crystal	symmetry	case	method	remark	result
AgRhS2	R-3m	-	M06-SX	-	calculated E_gap 2.0 eV
trigonal PbRuTeO6	P312	at 10 GPa	LAK	-	net magnetization 0.2 Bohr magnetons per atom
NaYOsH6	F-43m	-	r2SCAN	-	lattice constant a 7.029 Å; mass density 5.895 g cm⁻³; average nearest-neighbor distance 1.880 Å; shortest bond length from Os to its first coordination sphere 1.707 Å; maximum distance from Os to its first-shell neighbors 1.707 Å
tetragonal Ta4Nb4Ni3Pd	I4mm	-	PBEsol	-	mass density 12.27 g cm⁻³; average nearest-neighbor distance 2.666 Å; lattice constant a 4.547 Å; c lattice constant 18.05 Å; average distance from Pd to its 14 nearest neighbors 2.847 Å; average distance from Ni to its 14 nearest neighbors 2.834 Å
rhombohedral InB4NP4	R3m	-	HSE06	-	calculated E_gap 1.2 eV
tetragonal As2O2Se	I4/mmm	-	MACE-MPA-0 (machine-learned potential)	-	formation energy -0.5 eV per atom
orthorhombic ZrVB4	Immm	-	PBEsol	-	B_0 263 GPa
monoclinic FrBr2	C2/m	-	PET-MAD-S 1.6 (machine-learned potential)	without LO-TO splitting	highest optical phonon frequency at Γ 224 cm^-1
ilmenite-type MnNiO3	-	-2% isotropic strain within the (0001) plane	HSE06	-	ε_⊥ (normal to the (0001) plane) 1.680 %
CdZnSi2As4	I-4	+2% biaxial strain in the (100) plane	PBE0	-	mean atomic volume 23 Å3/atom
YLuV2Se8	I-4	-0.75% biaxial strain in the (001) plane	PET-MAD-S 1.6 (machine-learned potential)	-	frequency of the lowest Γ-point optical mode (negative values denote imaginary frequencies) 47.22 cm^-1
CdZn2Te3	P3m1	at 1.5 GPa	PBEsol+D3(BJ)	-	calculated direct gap E_g,dir 1.142 eV
rhombohedral Ru2O3 (ruthenium(III) oxide)	R-3c	-	GFN1-xTB (tight binding)	without LO-TO splitting	highest optical phonon frequency at Γ 437 cm^-1
trigonal YGa4AlAs6	P3m1	-	r2SCAN+D3(BJ)	-	effective mass of electrons 0.12 m₀
tetragonal Hf3ZrV4Ge4	I4mm	-	AM05	doubtful: it includes the strain energy of another functional's geometry	formation energy -0.7 eV per atom
rhombohedral Sr2BiSbO6	R-3	-	r2SCAN	-	effective mass of electrons 0.47 m₀
tetragonal CsSnI3 (cesium tin iodide)	I4/mcm	-	PBEsol	-	formation energy -1.1 eV per atom
RhAl3S6	R-3	-0.8% uniaxial strain along [0001]	LDA	-	mean atomic volume 17 Å3/atom
tetragonal Ti4LiAg	P4/mmm	-	HSE06	doubtful: it includes the strain energy of another functional's geometry	formation energy 0.1 eV per atom
orthorhombic Ga3AlPAs3	Pmm2	+3% isotropic strain within the (001) plane	PBEsol	doubtful	ε_s 15
trigonal Mo4Se5Te3	P3m1	-	HSEsol	-	calculated direct gap E_g,dir 0.780 eV
monoclinic Y2C3N6	C2/m	-	LDA	-	calculated E_gap 2.3 eV
trigonal Hg2ZnSSe2	P3m1	-	PET-MAD-S 1.6 (machine-learned potential)	-	formation energy -0.4 eV per atom
hexagonal Mg4IrPtSi2	P-6m2	-	PBEsol	-	bulk resistivity at room temperature 8 μΩ cm